Computed values

CdCuMg₃Sm [Cmmm]; r2SCAN (remark: 4f moments left out); net magnetic moment 0.00 μB per atom
ThPO3F3 [Cc]; r2SCAN; net magnetic moment 0.00 μB per atom
NbRbO₃ [Pbcm]; r2SCAN; net magnetic moment 0.00 μB per atom
PrKO₂ [R-3m]; r2SCAN+rVV10 (remark: 4f moments left out); net magnetic moment 0.00 μB per atom
RuNa₂O₄ [P-62m]; r2SCAN; net magnetic moment 0.00 μB per atom
RbTi3PbBi4 [P6/mmm]; r2SCAN; net magnetic moment 0.21 μB per atom
AuBiTe₂ [Pnma]; r2SCAN+rVV10; net magnetic moment 0.00 μB per atom
ReP [P2₁3]; PBE; net magnetic moment 0.00 μB per atom
IrB [P-6m2]; r2SCAN; net magnetic moment 0.00 μB per atom
MnK₂O₄ [Fd-3m]; r2SCAN+U; net magnetic moment 0.14 μB per atom
Pt₃La₂Si [P-1]; r2SCAN; net magnetic moment 0.00 μB per atom
Ti₂ThN₄ [C2/c]; r2SCAN; net magnetic moment 0.00 μB per atom
PbAuZr₆ [Pm-3]; r2SCAN; net magnetic moment 0.00 μB per atom
Ru₂Np [Fd-3m]; PBE; net magnetic moment 0.87 μB per atom
MnCoF₄ [Cmmm]; r2SCAN+U; net magnetic moment 0.33 μB per atom
HfBe₂Ba₂O₆ [R-3m]; r2SCAN; net magnetic moment 0.00 μB per atom
Fe₂Sr₃O₅ [Immm]; r2SCAN+rVV10; net magnetic moment 0.00 μB per atom
Li2MgH4 [Cmmm]; r2SCAN; net magnetic moment 0.00 μB per atom
Ga₃Pd₇ [C2/m]; PBE; net magnetic moment 0.00 μB per atom
K3Cr(O2)4 [I-42m]; r2SCAN+U (remark: the magnetic order is undecided); net magnetic moment 0.08 μB per atom
In₂BaSiS₆ [Cc]; r2SCAN+rVV10; net magnetic moment 0.00 μB per atom
Fe₂CuO₄ [P2₁/m]; r2SCAN+rVV10; net magnetic moment 0.14 μB per atom [experimental value: Fe2CuO4 (inverse spinel): saturation moment per atom = 0.186 μB (0 K)]
Rh₃Te₃BrCl₂ [C2/m]; r2SCAN+rVV10; net magnetic moment 0.00 μB per atom
ScNaTeSe [P3m1]; r2SCAN; net magnetic moment 0.00 μB per atom